Simulation summary

Formula & Space group & Theory & Remark & Mixing energy relative to Y₂O₃ and Ga₂O₃ in the R3̄c structure [meV/atom] \\
\hline
GaYO₃ & R3c & LDA & doubtful: it includes the strain energy of another functional's geometry & -3.963 \\